First-principles data

| compound | case | theory | remark | increase in infrared intensity per cell (equivalent single line of the same height) [km/mol] |
|---|---|---|---|---|
| Si(100)-(2×1), with one H on each dimer atom | gain peak (mostly the C-C stretch of CH bonded to two C and Ru; the higher in wavenumber of 2 such) in the infrared difference spectrum (after less before, reacting groups only, field normal to the surface, 20 cm-1 line width) of the step Si-H* + RuCp2 → Si-Ru(C5H5)* + CpH, 1.2 nm² cell | r2SCAN+rVV10 | not checked against measurements; this method's intensities are noisy on Si and Ge, and weak ones by twofold or more; the product may have lower forms | 1.5 |